Simulation summary

Task: estimate the RPBE result for a Si dangling bond back-bonded to three O atoms near the interface of SiO₂ on the polar (0001) and (000-1) faces of 4H-SiC (4.6 Å into the amorphous SiO2 from interface 1, the Si face, (0001), of 4H-SiC against SiO2, total charge 0, reaction: Si-Cl + H2O → Si-OH + HCl) (remark: one path at one site in one model; an end point may not be fully relaxed; the path dips below its end; the products have a lower arrangement; not checked against measurements).
Answer: energy difference between final and initial states, E_f − E_i 0.10 eV

Task: estimate the LC-ωPBE result for a Si dangling bond (backed by two Si and one O) near the interface of SiO2 on Si(001) (model 3) (0.7 Å into the Si from interface 2, total charge 0, reaction: Si• + H2O → Si-OH + H) (remark: one path at one site in one model; the released atom ends up bonded, not free; an end point may not be fully relaxed; the path dips below its end; not checked against measurements).
Answer: energy difference between final and initial states, E_f − E_i -0.78 eV

Q: What does HISS give for an N vacancy near the interface of Si2N2O on Si(001) (0.4 Å into the amorphous Si2N2O from interface 1, total charge +1, reaction: among the atoms of the N vacancy + H2, a step that breaks Si-Si and H-H and forms Si-H, Si-H and Si-H) (remark: one path at one site in one model; the H2 is bound to the site; not checked against measurements)?
A: The energy difference between final and initial states, E_f − E_i is -2.02 eV.

Task: estimate the RPBE result for oxygen vacancy near the Si₄O₅N₂/Si(001) interface (4.7 Å into the amorphous Si4O5N2 from interface 1, total charge 0, reaction: among the atoms of Si-Si + a free H atom, a step that forms Si-H) (remark: one path at one site in one model; the start was held apart, and is no minimum; not checked against measurements).
Answer: energy difference between final and initial states, E_f − E_i -2.72 eV